DFT results

crystal & theory & remark & standard deviation over samples of the activation energy of the defect's diffusivity at charge +1, 100 to 400 °C [eV] \\
\hline
H at an interstitial site in amorphous In-Sn-Zn oxide (In:Sn:Zn = 1:1:1 at. ratio) & HSE06 + transition-state theory with r2SCAN prefactors & a learned potential made the glass; the activation energy is too high, to judge by measurements on In-Ga-Zn oxides & 0.16 \\